Simulation summary

hydroxylated rutile SnO2(110), with 4.7 terminal OH and 4.7 bridging OH per nm², ordered monolayer of the silanetriol C12H28O3Si (O-H* + R-Si(OH)3 → O-Si(OH)2R* + H2O, R = dodecyl), areal density 3.11 nm⁻², 2-molecule supercell; rev-vdW-DF2 (remark: not checked against measurements; sensitive to the slab's thickness; the silanes aren't cross-linked); reaction energy per molecule (from the uncoated surface and the gas, negative if favourable) -1.40 eV; reaction energy per area (from the uncoated surface and the gas, negative if favourable) -4.4 eV/nm²